First-principles data

Formula  Symmetry  Functional  Mean atomic volume [Å³ per atom]
La3InO  P4/mmm, #123  SCAN+rVV10  25.6
Na2PdPtP2S8  Fmmm, #69  optB88-vdW  23.5
Hf2SnGeO8  C222, #21  r2SCAN  13.0
CaAt2  P-3m1, #164  rVV10  43.1
Hf3S3SeTe2  P31m, #157  HSE06+D3(BJ)  24.2
Sr2ScO3Cl  P4/nmm, #129  AM05  16.7
Mg2La3Ga  Cmmm  SG4  28.3
Y3As2Se  C2/m, #12  HSE12s  24.2